DFT results

Crystal & Space group & System & Method & Remark & Result \\
\hline
CuSc3P2Te2 & P-4m2 & - & DFT-PBEsol & doubtful: the cell is unstable against strain in DFT & elastic stiffness constant C11 42.86 GPa; elastic stiffness constant C12 151.9 GPa; elastic stiffness constant C13 39.99 GPa; elastic stiffness constant C33 40.67 GPa; elastic stiffness constant C44 -12.33 GPa \\
hexagonal BaPtZn & P6_3/mmc, #194 & +1% uniaxial strain along [11-20] & DFT-r2SCAN & without LO-TO splitting & maximum zone-center phonon frequency (no LO-TO splitting) 171 cm^-1 \\
orthorhombic Cs2PdClBr3 & Amm2, #38 & - & BLYP & - & formation energy -1.53 eV/atom \\
rhombohedral LiFeTi2O6 & R3, #146 & - & rigid-ion Morse (force field) & not the ground state & lowest q = 0 optical phonon frequency ν_opt (minus sign if imaginary) 224.4 cm^-1 \\